{"compound": "reaction TaH3(Cp)* → TaH3* + (Cp)* on N-terminated ε-TaN(10-11)", "method": "optB88-vdW//rev-vdW-DF2", "remark": "this method puts whole depositions too far uphill", "reaction energy (each species adsorbed separately) [eV]": 0.84}
{"compound": "bare (110) face of molybdenum", "system": "reaction Hf(OiPr)4 → C12H27HfO4* + H* (by C-H scission; Hf(OiPr)4 = tetraisopropoxohafnium), slab cell with a surface area of 1.54 nm²", "method": "r2SCAN+rVV10", "remark": "not checked against measurements", "reaction energy (from the separated reactants to the adsorbed products) [eV]": -4.39}
{"compound": "bare WC(0001), ending in W", "system": "reaction aniline → C6H6N* + H* (by C-H scission), 0.88 nm² supercell, gas pressure 10 Pa", "method": "transition-state theory on r2SCAN+rVV10", "remark": "this method missed its lab check on sticking probabilities; assumes that the H is carried off; with estimated vibrations", "log10 of the net rate per site in s⁻¹, ignoring competing reactions (150 °C)": 0.6, "log10 of the net rate per site in s⁻¹, ignoring competing reactions (250 °C)": 3.0, "log10 of the net rate per site in s⁻¹, ignoring competing reactions (350 °C)": 4.2, "log10 of the net rate per site in s⁻¹, ignoring competing reactions (450 °C)": 4.3}
{"compound": "normal-density amorphous SiO2 generated by bond switching", "system": "reaction Si-O + HF → Si-F + H-O of one molecule with one Si-O bond, one typical bond, r = 1.63 Å, θ(Si–O–Si) = 130°, nearest neighbors of attacked Si: 4 O, of leaving O: 2 Si", "method": "r2SCAN+rVV10", "remark": "barely checked against measurements; the glass is a bond-switching model; probably about 0.2 eV too low, to judge by coupled cluster on molecules", "transition-state energy (relative to the free gas and the empty glass) [eV]": 1.01, "activation barrier (from the molecule's lowest state beside the bond) [eV]": 1.53}
{"compound": "third intermediate in the aqueous cleavage of the Si-Si bond of SiH2(OH)-SiF3 (a cluster model of silicon) by F⁻", "system": "3 further explicit waters, etchant at 1 mol/L, associative path; at this point: with the bond broken and a new group on the center", "method": "ωB97M-V/SMD//B3LYP-D4", "intrinsic atomic orbital charge on the central Si [e]": 1.41, "intrinsic atomic orbital charge on the leaving Si [e]": 0.96, "Si-F Wiberg bond order (new bond)": 0.52}
{"compound": "amorphous HfO2 with 6.7 OH per nm²", "system": "reaction O-H* + Hf(NEtMe)4 → O-Hf(NEtMe)3* + HNEtMe (Hf(NEtMe)4 = tetrakis(ethylmethylamido)hafnium) at a full inhibitor layer of acetylacetone (enol) (bound by Hacac + OH* → C5H7O2* + H2O; 3.3 per nm²), 1.19 nm² cell, gas at 10 Pa", "method": "transition-state theory on optB88-vdW//r2SCAN+rVV10", "remark": "not checked against measurements; a surface atom is drawn up, over an unknown barrier; an unconfirmed saddle; crowded by its periodic images; one patch of a glass that a learned potential made; with estimated vibrations", "log10 of the net rate per site in s⁻¹, ignoring competing reactions (150 °C)": -18.1, "log10 of the net rate per site in s⁻¹, ignoring competing reactions (250 °C)": -16.0, "log10 of the net rate per site in s⁻¹, ignoring competing reactions (350 °C)": -14.6}
{"compound": "uncovered Pt(111) substrate", "system": "one impact of a neutral 6.8 eV Xe atom, incident at 30° from the normal, on a line that passes 0.41 Å from Pt at the top and 0.81 Å from Pt 2.3 Å below the top, slab at 0 K", "method": "r2SCAN molecular dynamics", "remark": "one trajectory, not a mean", "kinetic energy of the atoms that stay (at the run's end, after 346 fs) [eV]": 2.29, "gain in potential energy (at the run's end, after 346 fs) [eV]": 1.69, "energy carried off by the damping that stands for the surrounding solid (at the run's end, after 346 fs) [eV]": 0.89}
{"compound": "Ge3≡Ge• dangling bond near the GeO2/Ge(001) interface", "system": "Ge side of interface 2, d = 1.4 Å", "method": "HSE", "remark": "one site in one model; this method failed its lab check on Si and SiC", "vertical level above valence band of Ge (charge 0 to -1) [eV]": 0.44, "relaxation energy after the vertical transition (charge 0 to -1) [eV]": 0.32, "mass-weighted displacement ΔQ between the charge states (0/-1) [amu^½ Å]": 4.3}
{"compound": "polar o-Hf0.5Zr0.5O2 with 6.25% of the cations replaced by Ce", "system": "zero stress, single Hf15Zr15Ce2O64 SQS, single domain, axis 1 ∥ long axis, axis 3 ∥ P (fluorite reference)", "method": "HSE", "remark": "not checked against measurements", "piezoelectric constant e33 [C/m²]": -1.40, "piezoelectric constant e31 [C/m²]": -1.91, "piezoelectric constant e32 [C/m²]": -1.62, "piezoelectric constant e15 [C/m²]": -0.29, "piezoelectric constant e24 [C/m²]": 0.59}
{"compound": "gas-phase reaction Br2 → 2 Br", "method": "a collision-limit estimate on r2SCAN-D4//PBE0-D3(BJ) with Lindemann falloff", "remark": "not checked against measurements", "log10 of an upper bound on the rate constant in s⁻¹ (300 °C, in 100 Pa of N2)": -10.4}
{"compound": "InGaZnO4", "space_group": "P2/m", "system": "Zn-on-Ga antisite paired with a substitutional Sn impurity at the In site (Zn_Ga–Sn_In), cations ordered, energetically most favourable configuration at each charge", "method": "DD-r2SCAN", "remark": "not checked against measurements", "relaxation volume (charge 0) [Å³]": 1.2, "slope of the formation energy with tensile biaxial strain in the (001) plane (charge 0) [meV/%]": 21, "slope of the formation energy with tensile strain under uniaxial stress along [100] (charge 0) [meV/%]": 16}
{"compound": "Al0.83Sc0.17N:Gd (2.08 cat%), layered hexagonal structure with the layers fixed flat", "system": "relaxed lattice parameters and positions (zero stress), one Al39Sc8GdN48 SQS, no configurational averaging", "method": "r2SCAN+rVV10", "mean Bader charge of Al [e]": 2.52, "mean Bader charge of Gd [e]": 1.84, "mean Bader charge of Sc [e]": 1.88, "mean Bader charge of N [e]": -2.40}
{"compound": "amorphous phase of Na2Si2O5", "system": "reaction Na-O + H2O → Na-OH + H-O of one molecule with one Na-O bond, at one 2.2 Å bond picked for a low transition state and for a low product, with the attacked Na bonded to 3 O, and the leaving O to 1 Si and 2 Na at angles of 87° and 145° to the bond", "method": "r2SCAN+rVV10", "remark": "this method missed its lab check on reaction energies; a learned potential made the glass; other bonds change too; the search is unsure in glasses with a metal; the product is barely a minimum", "reaction energy (from the free gas and the empty glass, negative if favourable) [eV]": -1.05}
{"compound": "amorphous indium-gallium oxide (1:1 In:Ga)", "system": "O atom (bonded to 3 In; 3.16 Å from the defect) at an O vacancy holding one H (charge -1; as H on metal; the missing O was bonded to 1 In and 2 Ga; nearest metals Ga at 1.9 Å, Ga at 2.1 Å, In at 2.2 Å, In at 3.5 Å and Ga at 3.7 Å)", "method": "r²SCAN", "remark": "not checked against measurements; a learned potential made the glass; metals trap two of the electrons, and in HSE06 such forms are almost never as stable as charge +1; without the cell's charged background, about 0.2 eV higher per unit of positive charge; with the core hole its sign may differ", "initial-state O 1s binding-energy shift (relative to its element's mean in the defect-free film) [eV]": -0.35, "initial-state O 1s binding-energy shift (relative to the same atom without the defect) [eV]": 0.02}
{"compound": "amorphous oxide with a metal composition of In:Ga:Zn = 1:1:4", "system": "O atom (bonded to 4 Zn; 3.64 Å from the defect) at an O vacancy holding one H (charge +1; as H on metal; the missing O was bonded to 4 Zn; nearest metals Zn at 2.1 Å, Zn at 2.3 Å, Zn at 2.4 Å, Zn at 2.6 Å and Zn at 3.3 Å)", "method": "r²SCAN", "remark": "not checked against measurements; a learned potential made the glass; includes a lasting rearrangement of the glass; without the cell's charged background, about 0.2 eV higher per unit of positive charge; with the core hole its sign may differ", "initial-state O 1s binding-energy shift (relative to its element's mean in the defect-free film) [eV]": -0.11, "initial-state O 1s binding-energy shift (relative to the same atom without the defect) [eV]": -0.15}
{"compound": "ZnTe", "space_group": "F-43m", "system": "interstitial Mo, in the growth that favours it most, with chemical potentials relative to the elements of 0 eV for Mo", "method": "r2SCAN+rVV10 with HSE06 band edges", "remark": "a lower state may be missing; an unsure finite-size correction; not checked against measurements", "formation energy with Fermi level at valence band top (charge +3) [eV]": 1.90}
{"compound": "N-vacancy defect near the interface between Si4O5N2 and Si(001)", "system": "in a-Si4O5N2 1.9 Å from interface 2, at a site bound to 3 Si, Fermi energy at the Si valence-band edge, against the isolated N2 molecule", "method": "HSE", "remark": "one site in one model; not checked against measurements", "formation energy (charge -1) [eV]": 6.15}
{"compound": "gaseous ZnMe(O2CH)", "system": "name: (formato)(methyl)zinc", "method": "ωB97M-V//ωB97X-D3(BJ)", "remark": "not checked against measurements", "vertical ionization energy [eV]": 10.52, "adiabatic ionization energy [eV]": 9.84, "adiabatic electron affinity [eV]": 0.07, "anion vertical detachment energy [eV]": 1.16}
{"compound": "Ga_Al at the 180° (10-10) domain wall in wurtzite AlN", "system": "inversion boundary IDB* with zigzag structure, defect with q = 0, periodic wall area 93 Å² per defect, wall moved without bending", "method": "r2SCAN+rVV10", "remark": "not checked against measurements", "barrier for the wall to step through the defect (easier direction) [eV]": 3.171, "barrier for the wall to step through the defect (harder direction) [eV]": 3.192, "highest overall climb for the wall to pass the defect (easier direction) [eV]": 3.241, "highest overall climb for the wall to pass the defect (harder direction) [eV]": 3.242, "barrier for the same area of wall without the defect [eV]": 3.109}
{"compound": "aqueous species CoF4²⁻", "system": "tetrahedral, quartet", "method": "B3LYP-D4/C-PCM with no outer waters", "highest harmonic wavenumber [cm-1]": 434}
{"compound": "the reaction CH3C(C)C(CH)CH3* + O* → CH3C(C)C(C)CH3* + OH* on Ru(10-11)", "method": "harmonic transition-state theory on RPBE//rev-vdW-DF2", "log10 of the forward rate constant in s⁻¹ (200 °C, per site at unit coverages)": -0.5, "log10 of the forward rate constant in s⁻¹ (300 °C, per site at unit coverages)": 1.9, "log10 of the forward rate constant in s⁻¹ (400 °C, per site at unit coverages)": 3.7, "log10 of the backward rate constant in s⁻¹ (300 °C, per site at unit coverages)": 2.7}
{"compound": "dissociation of adsorbed IrF2 into adsorbed IrF and F on Ir(111)", "method": "rev-vdW-DF2", "remark": "this method puts whole depositions too far uphill", "reaction energy (each species adsorbed separately) [eV]": -0.33}
{"compound": "reactant adduct in the vapor-phase ligand-exchange step ScCl3 + SiH(CH3)3 → ScHCl2 + SiCl(CH3)3", "system": "singlet state", "method": "ωB97X-D3(BJ)", "entropy at 298 K and 1 bar relative to the separated reactants [J/(mol K)]": -140.1, "Sc-Si distance (additional bond between the two reactants) [Å]": 3.24, "Sc-Si Mayer bond order (additional bond between the two reactants)": 0.17, "total Hirshfeld charge on the first reactant's atoms [e]": -0.24}
{"compound": "strained Si0.25Ge0.75(001)-(2×1):H, lattice-matched in plane to Si (strain −3.0%)", "system": "reaction H* + H* → H2(g) (recombinative desorption) at the two atoms of one dimer (Si-H and Si-H), lateral cell area of 2.36 nm²", "method": "transition-state theory on HSE06-D3(BJ)//r2SCAN+rVV10 with a ωB97M-V cluster correction", "remark": "r2SCAN+rVV10 missed its lab check on barriers; one random arrangement of the alloy", "log10 of the rate constant of crossing the barrier in s⁻¹ (300 °C)": -11.2, "log10 of the rate constant of crossing the barrier in s⁻¹ (400 °C)": -7.5, "log10 of the rate constant of crossing the barrier in s⁻¹ (500 °C)": -4.8}